When rhombohedral Ga$_5$N$_2$Sb$_3$ (No. 160) is calculated with r²SCAN, the ρ is 5.736 g/cm3, the average nearest-neighbor distance ⟨d$_{NN}$⟩ is 2.267 Å, the unit-cell edge length a is 3.911 Å, the c lattice constant is 48.63 Å and the average distance from the Sb site to its 4 nearest neighbors is 2.569 Å.